We ran PBEsol on Ir2 Sc1 Ta1 [Cmmm, #65] and found that its B_0 is 236 GPa.